Computed values

## triclinic C$_{10}$H$_{10}$Br$_2$CdN$_6$O$_2$ (space group No. 2)
rVV10 results
remark: doubtful
electron effective mass m*: 4.23 m₀

## monoclinic C$_{28}$H$_{32}$ZnO$_9$ (space group No. 5)
rVV10 results
remark: doubtful: the cell isn't fully relaxed
electron effective mass m*: 2.82 m₀

## Ca2MnSbO6 (space group C2/m), +2.4% shear strain between [001] and [010]
r²SCAN+rVV10 results
remark: not the ground state
electron effective mass m*: 1.15 m₀

## LuTaS4 (space group P2/c)
r²SCAN results
electron effective mass m*: 1.20 m₀

## rhombohedral MgSc$_2$SiO$_6$ (space group No. 148)
GGA-PBEsol results
electron effective mass m*: 1.70 m₀

## BaTiO3 (space group Amm2), +1.5% shear strain between [010] and [100]
HSE results
electron effective mass m*: 0.80 m₀
expt.: unstrained BaTiO3 (P4mm): electron mass = 6.5 m_e

## rhombohedral CsBiSSe (space group No. 160), -1.6% biaxial strain parallel to (0001)
GGA-PBEsol results
electron effective mass m*: 0.19 m₀

## monoclinic silver antimony sulfide (space group No. 15), +1.2% biaxial strain parallel to (100)
GGA-PBEsol results
electron effective mass m*: 0.71 m₀

## monoclinic ordered AlP$_{0.4}$As$_{0.4}$Sb$_{0.2}$ (space group No. 5)
GGA-PBEsol results
remark: doubtful
electron effective mass m*: 0.31 m₀

## monoclinic ZnBi$_2$O$_4$ (space group No. 12)
HISS results
remark: doubtful
electron effective mass m*: 0.57 m₀

## H2TeNF5 (space group P21)
rev-vdW-DF2 results
electron effective mass m*: 0.91 m₀

## 15R-SiC (space group R3m), +1.5% shear strain between [11-20] and [1-100]
r²SCAN results
electron effective mass m*: 0.35 m₀
expt.: unstrained SiC (15R, R3m): electron mass = 1 m_e

## B-tantala (space group No. 15)
GGA-PBEsol results
electron effective mass m*: 1.79 m₀

## rhombohedral ordered Hg$_{0.2}$Mg$_{0.8}$Te (space group No. 160)
r²SCAN+rVV10 results
electron effective mass m*: 0.13 m₀

## triclinic C$_{17}$H$_{15}$NO$_4$ (space group No. 1), -2% biaxial strain parallel to (001)
r²SCAN+D3(BJ) results
remark: doubtful
electron effective mass m*: 4.68 m₀

## monoclinic LuScGe$_2$O$_7$ (space group No. 5)
HSEsol results
electron effective mass m*: 0.43 m₀

## orthorhombic CTe$_2$ (carbon ditelluride) (space group No. 60), +1.2% biaxial strain parallel to (001)
r²SCAN+D3(BJ) results
remark: doubtful
electron effective mass m*: 0.77 m₀

## monoclinic Ba$_2$LaTaO$_6$ (space group No. 12), +0.5% uniaxial strain parallel to [100]
r²SCAN results
remark: doubtful
electron effective mass m*: 0.76 m₀

## orthorhombic Pb$_3$CdTe$_4$ (space group No. 38)
rev-vdW-DF2 results
electron effective mass m*: 0.37 m₀

## monoclinic ScLaSe$_3$ (space group No. 11)
HSE results
electron effective mass m*: 0.79 m₀

## monoclinic C$_4$H$_7$BrINTe$_2$ (space group No. 9), +1% uniaxial strain parallel to [001]
r²SCAN+SOC results
remark: doubtful
electron effective mass m*: 3.92 m₀

## rhombohedral ordered Mg$_{0.25}$Zn$_{0.75}$Se$_{0.75}$Te$_{0.25}$ (space group No. 160)
SOGGA results
electron effective mass m*: 0.10 m₀

## monoclinic Ga$_2$B$_3$N$_5$ (space group No. 8), +0.75% biaxial strain parallel to (010)
r²SCAN results
electron effective mass m*: 0.44 m₀

## rhombohedral AuRhO$_2$ (space group No. 166), +5.4% shear deformation between [1$\bar{1}$00] and [0001]
TASK results
remark: doubtful
electron effective mass m*: 0.52 m₀